DFT results

When the reaction O-H* + Ru(EtCp)2 → O-Ru(EtCp)* + EtCpH (Ru(EtCp)2 = bis(ethylcyclopentadienyl)ruthenium) at a full inhibitor layer of 2,2,6,6-tetramethyl-3,5-heptanedione (enol) (bound by Hthd + OH* → C11H19O2* + H2O; 1.4 per nm²), less one molecule per cell, on a-SiO2 (4.1 OH/nm²) (1.45 nm² supercell, gas pressure 10 Pa) is calculated with transition-state theory on optB88-vdW//r2SCAN+rVV10 (remark: not checked against measurements; one patch of a glass that a learned potential made; the product can fall back, so it assumes a further step that takes 1 s; the slab has a lower form; with estimated vibrations), the log10 of the net turnover frequency in s⁻¹ at 350 °C, neglecting competing reactions is -6.8.
When HfCl4 adsorbed on a full inhibitor layer of octylphosphonic acid (bound by OctPO3H2 → PC8H18O3* + ½ H2; 5.4 per nm²), less one molecule per cell, on clean W(110) (1.48 nm² supercell, gas pressure 10 Pa) is calculated with transition-state theory on optB88-vdW//r2SCAN+rVV10 (remark: not checked against measurements; the reference layer relaxed to a lower form; with estimated vibrations), the log10 of the equilibrium fractional coverage by the intact molecule at 250 °C, ignoring reactions is -8.6.
When the reaction O-H* + Mo(cht)(CO)3 → O-Mo(CO)3(cht·H)* (Mo(cht)(CO)3 = tricarbonyl(cycloheptatriene)molybdenum) on a-WO3 surface (4.1 OH nm⁻²) representing the native oxide of tungsten (1.46 nm² supercell) is calculated with r2SCAN+rVV10 (remark: one patch of a glass that a learned potential made), the d_TS(H–C) of the bond formed in the reaction is 1.40 Å, the d_TS(Mo–O) of the bond formed in the reaction is 3.15 Å, the d_TS(O–H) of the bond cleaved in the reaction is 1.28 Å, the TS imaginary frequency (lower bound) is 1310 cm⁻¹ and the ZPE correction to the transition-state energy, relative to the separated reactants is -0.11 eV.
When the reaction Ru(PhEt)(Et-chd) → Ru(PhEt)* + Et-chd (Ru(PhEt)(Et-chd) = (1-ethyl-1,4-cyclohexadiene)(ethylbenzene)ruthenium) on amorphous Si3N4 with 4.3 F and 4.3 NH per nm² (1.16 nm² cell, gas at 10 Pa) is calculated with transition-state theory on rev-vdW-DF2//r2SCAN+rVV10 (remark: this method missed its lab check on sticking probabilities; a higher saddle may lie on the way; a lower path may exist; an approximate top, which may be no true saddle; its edge-sharing tetrahedra may be unusually reactive; one patch of a glass that a learned potential made; the slab has a lower form), the log k_b (base 10, backward reaction, s⁻¹) at 250 °C is 1.6 and the log10 of the reaction probability per impingement at T = 250 °C is -16.8.
When Si2H6 adsorbed on a-HfO2 (6.7 OH/nm²) (1.19 nm² supercell, gas pressure 10 Pa) is calculated with transition-state theory on rev-vdW-DF2//r2SCAN+rVV10 (remark: not checked against measurements; one patch of a glass that a learned potential made), the log10 of the equilibrium fractional coverage by the intact molecule at 250 °C, ignoring reactions is -6.9.
When HfCl4 adsorbed on a full inhibitor layer of octylphosphonic acid (bound by OctPO3H2 → PC8H18O3* + ½ H2; 5.7 per nm²) on clean Ru(0001) (1.57 nm² supercell) is calculated with r2SCAN+rVV10, the shortest hafnium–hydrogen distance, from the molecule to an inhibitor is 3.16 Å, the height of the precursor Hf atom above the topmost heavy atom of the undisturbed layer is 2.3 Å and the q_Bader of the adsorbed molecule is -0.03 e.
We ran r2SCAN+rVV10 on the reaction AlHMe2 → AlMe2* + H* (AlHMe2 = hydridodimethylaluminium) at a full inhibitor layer of aniline (bound by aniline → C6H6N* + ½ H2; 5.4 per nm²) on bare Cu(111) (1.48 nm² cell) (remark: not checked against measurements; a lower path may exist; an inhibitor lifts off the surface, over an unknown barrier; includes a rearrangement of the surface; the inhibitors move aside, over an unknown barrier; the top may be a constrained point on the way into the layer) and found that its TS energy relative to separated reactants is 0.28 eV.
When bis(ethylcyclopentadienyl)ruthenium adsorbed on a full inhibitor layer of benzaldehyde (bound by benzaldehyde → benzaldehyde*; 2.2 per nm²) on bare TiN(100) (1.78 nm² cell) is calculated with transition-state theory on r2SCAN+rVV10 (remark: not checked against measurements; with estimated vibrations), the molecular desorption activation energy from the local Arrhenius slope at 250 °C is 0.77 eV, the log10 A (s⁻¹), molecular desorption, 250 °C is 18.2, the log10(k_des/s⁻¹) for molecular desorption at 150 °C is 9.1, the log10(k_des/s⁻¹) for molecular desorption at 250 °C is 10.9 and the log10(k_des/s⁻¹) for molecular desorption at 350 °C is 12.0.
We ran transition-state theory on optB88-vdW//r2SCAN+rVV10 on the reaction [C5H14NSi]* + InCp → C5H5* + [C5H14NSi]In* (InCp = (cyclopentadienyl)indium) at a full inhibitor layer of (dimethylamino)trimethylsilane (bound by SiMe3(NMe2) → SiC5H14N* + ½ H2; 2.0 per nm²) on clean Mo(110) (1.54 nm² supercell, gas pressure 10 Pa) (remark: not checked against measurements; from a constrained structure, not a true saddle; the final products' energy is unknown; with estimated vibrations) and found that its log10 of the net turnover frequency in s⁻¹ at 150 °C, neglecting competing reactions is -7.8, its log10 of the net turnover frequency in s⁻¹ at 250 °C, neglecting competing reactions is -6.4 and its log10 of the net turnover frequency in s⁻¹ at 350 °C, neglecting competing reactions is -5.4.